First-principles data

Crystal; Method; Remark; Result
melt-quenched amorphous C17H48N11Si24 (ρ = 2.296 g/cm³); r2SCAN+rVV10; a learned potential made the glass; "elastic modulus (E) 129 GPa; mean bond length 1.799 Å; formation energy relative to the pure elements -0.213 eV atom⁻¹; hydrostatic pressure P 11 GPa"
melt-quenched amorphous Al2O3–SiO2–Y2O3 (34.8 mol% Al2O3, 51.9 mol% SiO2, 13.3 mol% Y2O3); DFT (r2SCAN); a learned potential made the glass; energy of formation (E_form) -3.175 eV atom⁻¹
melt-quenched amorphous HfO2-TiO2-ZrO2 (molar ratio 66:29:5); r2SCAN with HSE06's shift; a learned potential made the glass; "calculated Tauc optical gap 4.36 eV; index of refraction at 633 nm 2.178"
a-Fe76P24; DFT (r2SCAN); a learned potential made the glass; "density 7.036 g cm⁻³; mean coordination 12.1; mean bond length 2.558 Å; formation energy relative to the pure elements -0.143 eV atom⁻¹"
melt-quenched amorphous B0.56La0.37Si0.07O0.93N0.4; DFT (r2SCAN); a learned potential made the glass; low-frequency dielectric constant 13.9
melt-quenched amorphous TiO2–Nb2O5 (75 mol% TiO2, 25 mol% Nb2O5); r2SCAN with HSE06's shift; a learned potential made the glass; "calculated Tauc optical gap 4.05 eV; index of refraction at 633 nm 2.344"
melt-quenched amorphous SiO2–B2O3–GeO2 (66.7 mol% SiO2, 21.2 mol% B2O3, 12.1 mol% GeO2); DFT (r2SCAN); a learned potential made the glass; low-frequency dielectric constant 3.86
amorphous La95Ba5 oxide; DFT (r2SCAN); a learned potential made the glass; low-frequency dielectric constant 25.9
melt-quenched amorphous TiO2–HfO2–La2O3–TeO2 (70.8 mol% TiO2, 15.4 mol% HfO2, 2.6 mol% La2O3, 11.3 mol% TeO2); DFT (r2SCAN); a learned potential made the glass; low-frequency dielectric constant 27.5
melt-quenched amorphous Te53S38Ge9; r2SCAN+rVV10; a learned potential made the glass; "density 4.535 g cm⁻³; elastic modulus (E) 17.8 GPa; mean coordination 2.30; mean bond length 2.520 Å; formation energy relative to the pure elements 0.0210 eV atom⁻¹"
melt-quenched amorphous Se50Ge26Te24; DFT (r2SCAN); a learned potential made the glass; low-frequency dielectric constant 10.6
amorphous Zn50Ge20W20Mg10 oxide; r2SCAN+rVV10; a learned potential made the glass; "density 5.417 g cm⁻³; elastic modulus (E) 67.4 GPa; mean number of nearest neighbours around a cation 4.55; mean bond length 1.915 Å; formation energy relative to the pure elements -1.95 eV atom⁻¹"
melt-quenched amorphous Se37S31As19Te13; r2SCAN with HSE06's shift; a learned potential made the glass; index of refraction at 1550 nm 3.038
amorphous Si57Ba25Al12B6 oxynitride with 57% N; r2SCAN with HSE06's shift; a learned potential made the glass; "calculated Tauc optical gap 4.32 eV; index of refraction at 633 nm 1.857"
melt-quenched amorphous Te45Se30Ge25; r2SCAN+rVV10; a learned potential made the glass; "density 4.927 g cm⁻³; elastic modulus (E) 18.3 GPa; mean coordination 2.55; mean bond length 2.551 Å; formation energy relative to the pure elements -0.0457 eV atom⁻¹"
amorphous Ga30Ge26Zn24W20 oxide; r2SCAN with HSE06's shift; a learned potential made the glass; "calculated Tauc optical gap 4.27 eV; index of refraction at 633 nm 1.847"
melt-quenched amorphous ZnO–SiO2 (71 mol% ZnO, 29 mol% SiO2); r2SCAN with HSE06's shift; a learned potential made the glass; index of refraction at 633 nm 1.791
melt-quenched amorphous La2O3-Sc2O3-Lu2O3 (molar ratio 51:35:14); r2SCAN with HSE06's shift; a learned potential made the glass; "calculated Tauc optical gap 5.18 eV; index of refraction at 633 nm 2.075"
melt-quenched amorphous La2O3–HfO2 (43.9 mol% La2O3, 56.1 mol% HfO2); r2SCAN+rVV10; a learned potential made the glass; "density 7.340 g cm⁻³; elastic modulus (E) 100 GPa; mean number of nearest neighbours around a cation 6.49; mean bond length 2.341 Å; formation energy relative to the pure elements -3.75 eV atom⁻¹"
amorphous Sb32Ge7Se61; DFT (r2SCAN); a learned potential made the glass; low-frequency dielectric constant 24.8
melt-quenched amorphous Se45Ga28As22In5; r2SCAN+rVV10; a learned potential made the glass; "density 4.886 g cm⁻³; elastic modulus (E) 36.3 GPa; mean coordination 3.21; mean bond length 2.486 Å; formation energy relative to the pure elements -0.417 eV atom⁻¹"
melt-quenched amorphous Ta2O5–Bi2O3–PbO (64.2 mol% Ta2O5, 24.5 mol% Bi2O3, 11.3 mol% PbO); r2SCAN+rVV10; a learned potential made the glass; "density 8.145 g cm⁻³; elastic modulus (E) 77.0 GPa; mean number of nearest neighbours around a cation 5.90; mean bond length 2.112 Å; formation energy relative to the pure elements -2.64 eV atom⁻¹"
melt-quenched amorphous Se25.8Te25.8As24Sb13Ge11.5; hybrid DFT (HSE06); a learned potential made the glass; calculated electronic gap not counting tail states 1.63 eV
melt-quenched amorphous Ge49Te31S13Sb7; r2SCAN+rVV10; a learned potential made the glass; "density 5.148 g cm⁻³; elastic modulus (E) 34.8 GPa; mean coordination 3.10; mean bond length 2.597 Å; formation energy relative to the pure elements 0.0172 eV atom⁻¹"